HSE06 run on Si, pair made of a selenium substitutional and a gold substitutional (Se_Si–Au_Si), charge +2, spin 1/2, about Cs symmetry, nucleus: Si with 4 Si at 2.35 to 2.37 Å, 7.82 Å from the atom with the most spin, mean of 2 alike (remark: the isotropic part lacks core polarization) finished: isotropic ²⁹Si hyperfine coupling a = -9.29 MHz, axial ²⁹Si hyperfine coupling b (A∥ = a + 2b) = -2.67 MHz